Computed values

elemental silicon in Fd-3m, #227, (111) cleavage with As replacing Si atoms at the fracture plane, 1 As per 4 primitive in-plane unit cells (planar density 1.95 × 10¹⁴ cm⁻²), electrically neutral cell, fracture plane between layers initially 2.36 Å apart; r²SCAN (remark: not checked against measurements); change in unrelaxed cleavage energy per As atom with respect to the pristine crystal -1.63 eV; maximum traction under rigid separation 19.1 GPa; relative change in maximum cleavage stress compared with the pristine crystal -14.0 %
cobalt metal in P63/mmc, #194, (0001) cleavage with As replacing Co atoms at the fracture plane, 1 As per 4 primitive in-plane unit cells (planar density 4.78 × 10¹⁴ cm⁻²), electrically neutral cell, fracture plane between layers initially 1.98 Å apart; r2SCAN+rVV10 on rescaled PBEsol geometries (remark: not checked against measurements); change in unrelaxed cleavage energy per As atom with respect to the pristine crystal -1.62 eV; critical cleavage stress σ_c for rigid separation, estimated at the PBEsol peak-stress opening 27.4 GPa; estimated change in peak cohesive stress (σ_max − σ_max,pure)/σ_max,pure at the PBEsol peak-traction opening -25.7 %
Cu in Fm-3m, cleavage through a sheet of As on Cu sites in the (111) plane, 4.52 As per nm² or 1 per 4 primitive cells of the plane, neutral cell, cut between atomic planes 2.06 Å apart; RPBE on rescaled r2SCAN geometries (remark: not checked against measurements); change in unrelaxed cleavage energy per As atom with respect to the pristine crystal -0.93 eV; σ_max of the rigid traction–separation curve (estimated at the r²SCAN peak position) 13.3 GPa; relative change in cohesive strength vs. the pure crystal (estimated at the r2SCAN peak-stress separation) -23.4 %